Calculated properties

LDA gives rock-salt InN (001) (18.6 Å film) (remark: doubtful) an average DOS within approximately ±0.2 eV of the Fermi level of 0.069 states/eV per atom.

r²SCAN predicts that MnFeNi [P3m1] has an average DOS within approximately ±0.2 eV of the Fermi level of 1.186 states/eV per atom and a mean Fermi velocity ⟨v_F⟩ of 2.943 10⁵ m/s.